* Li8TeO6 (R-3, #148): r2SCAN meta-GGA electron density-of-states effective mass 2.38 m_0, electron effective mass in the lightest direction 0.93 m_0, electron effective mass in the heaviest direction 1.12 m_0, energy of the next band above the CBM at the same k-point, relative to the CBM 0.69 eV, m*_DOS,h 19.09 m_0, hole effective mass in the lightest direction 7.29 m_0
* Rb3AuSn4 (Pmmn): r2SCAN meta-GGA electron density-of-states effective mass 0.829 m_0, electron effective mass in the lightest direction 0.34 m_0, electron effective mass in the heaviest direction 1.22 m_0, energy of the next band above the CBM at the same k-point, relative to the CBM 0.00 eV, m*_DOS,h 1.963 m_0, hole effective mass in the lightest direction 0.193 m_0
* Au2BaS2 (I41/amd, #141): r²SCAN+rVV10 electron density-of-states effective mass 0.81 m_0, electron effective mass in the lightest direction 0.29 m_0, electron effective mass in the heaviest direction 0.55 m_0, energy of the next band above the CBM at the same k-point, relative to the CBM 0.00 eV, m*_DOS,h 1.96 m_0, hole effective mass in the lightest direction 0.59 m_0
* Ge2Te3I4 (R-3m, #166): r²SCAN+D4 electron density-of-states effective mass 0.43 m_0, smallest splitting between the lowest and next conduction bands near the conduction band minimum 0.30 eV, electron effective mass in the lightest direction 0.16 m_0, energy of the next band above the CBM at the same k-point, relative to the CBM 0.43 eV, m*_DOS,h 4.39 m_0, smallest separation ΔE_min to the next band for near-edge hole states 0.39 eV
* Zn2CaAs2 (P-3m1, #164): r2SCAN meta-GGA electron density-of-states effective mass 0.40 m_0, electron effective mass in the lightest direction 0.13 m_0, electron effective mass in the heaviest direction 3.70 m_0, energy of the next band above the CBM at the same k-point, relative to the CBM 0.69 eV, m*_DOS,h 0.63 m_0, hole effective mass in the lightest direction 0.28 m_0
* Ca2Mn4As3P (P4mm): r²SCAN+rVV10 electron density-of-states effective mass 1.02 m_0, electron effective mass in the lightest direction 0.52 m_0, electron effective mass in the heaviest direction 1.30 m_0, energy of the next band above the CBM at the same k-point, relative to the CBM 0.05 eV, m*_DOS,h 2.37 m_0, hole effective mass in the lightest direction 0.41 m_0
* ZnK2O2 (Ibam, #72): r²SCAN+rVV10 electron density-of-states effective mass 0.39 m_0, electron effective mass in the lightest direction 0.35 m_0, electron effective mass in the heaviest direction 0.44 m_0, energy of the next band above the CBM at the same k-point, relative to the CBM 3.46 eV, m*_DOS,h 7.49 m_0, hole effective mass in the lightest direction 3.05 m_0
* Au2SO4 (Ccce, #68): r²SCAN+D4 electron density-of-states effective mass 0.91 m_0, smallest splitting between the lowest and next conduction bands near the conduction band minimum 1.73 eV, electron effective mass in the lightest direction 0.48 m_0, electron effective mass in the heaviest direction 1.77 m_0, energy of the next band above the CBM at the same k-point, relative to the CBM 2.17 eV, m*_DOS,h 0.91 m_0
* vacancy-ordered double perovskite Rb2HfBr6 (Fm-3m): r²SCAN+rVV10 electron density-of-states effective mass 7.61 m_0, electron effective mass in the lightest direction 1.64 m_0, electron effective mass in the heaviest direction 1.64 m_0, energy of the next band above the CBM at the same k-point, relative to the CBM 0.00 eV, m*_DOS,h 5.89 m_0, hole effective mass in the lightest direction 1.48 m_0
* AgI (F-43m): r²SCAN+D4 electron density-of-states effective mass 0.21 m_0, smallest splitting between the lowest and next conduction bands near the conduction band minimum 4.32 eV, electron effective mass in the lightest direction 0.22 m_0, electron effective mass in the heaviest direction 0.22 m_0, energy of the next band above the CBM at the same k-point, relative to the CBM 4.51 eV, m*_DOS,h 2.17 m_0; vs measured: AgI (phase not stated): electron mass = 0.53 m_e (weighted average over directions)
* 2H-NbLiS2: r²SCAN+rVV10 electron density-of-states effective mass 1.98 m_0, electron effective mass in the lightest direction 0.48 m_0, electron effective mass in the heaviest direction 0.70 m_0, energy of the next band above the CBM at the same k-point, relative to the CBM 0.74 eV, m*_DOS,h 0.57 m_0, hole effective mass in the lightest direction 0.55 m_0
* VTlO3 (Pbcm, #57): r²SCAN+rVV10 electron density-of-states effective mass 10.09 m_0, electron effective mass in the lightest direction 3.37 m_0, electron effective mass in the heaviest direction 25.5 m_0, energy of the next band above the CBM at the same k-point, relative to the CBM 0.26 eV, m*_DOS,h 5.91 m_0, hole effective mass in the lightest direction 1.02 m_0